DFT results

indium aluminum oxide In$_3$AlO (Pm$\bar{3}$m) by PBEsol -> mean density of states in a window of roughly ±0.2 eV centred on E$_F$ 0.590 states/eV per atom, elastic modulus C$_{11}$ 57.32 GPa, elastic modulus C$_{12}$ 56.97 GPa, elastic modulus C$_{44}$ -7.28 GPa
W2Si3Ge (Amm2) by AM05 -> mean density of states in a window of roughly ±0.2 eV centred on E$_F$ 0.333 states/eV per atom
yttrium cobalt nickel silicide Y$_2$CoNi$_3$Si$_4$ (P$\bar{4}$m2), +1.5% biaxial strain in the (100) plane by PBEsol -> volume 14.6 Å^3/atom
Y3Sc2Ga2N7 (I4/mmm), on the lattice of Y3Sc2In2N7 by HSE06 -> theoretical E$_g$ 1.09 eV
lanthanum indium sulfide LaInS$_2$ (R$\bar{3}$m), at 0.5 GPa by PET-OMAD-S (machine-learned potential) -> volume 26.9 Å^3/atom
manganese palladium nitride MnPdN$_2$ (I$\bar{4}$2d) by r²SCAN -> volume 11.1 Å^3/atom
magnesium mercury oxide Mg$_4$HgO$_5$ (I4/m) by HSE06 -> strong-absorption onset (α = 10 μm⁻¹) 3.813 eV, 589 nm reflectivity 12.15 %, refractive index n (λ = 589 nm) 2.070, optical constant k at λ = 589 nm 0.000, refractive index n (λ = 193 nm) 1.715, optical constant k at λ = 193 nm 0.514
Ge6TeSe3S2 (P1), -1% biaxial strain in the (001) plane by PBEsol -> volume 21.6 Å^3/atom
C$_5$H$_5$Cl$_3$GaN (P2$_1$/c) by DD-RSH-CAM -> theoretical lowest direct band-gap energy E$_{dir}$ 6.975 eV
Zn-Cd-Bi compound ZnCdBi$_8$ (P$\bar{1}$) by HSE06 (remark: doubtful: it includes the strain energy of another functional's geometry) -> E$_{form}$ 0.12 eV/atom
Nb-W-Ag-Al compound NbW$_2$AgAl$_5$ (C2), +0.5% biaxial strain in the (100) plane by MACE-MPA-0 (machine-learned potential) -> volume 15.9 Å^3/atom
copper chromium tantalum sulfide Cu$_2$Cr$_3$TaS$_8$ (R$\bar{3}$m), spins parallel by LDA -> net spin moment 0.52 μ_B/atom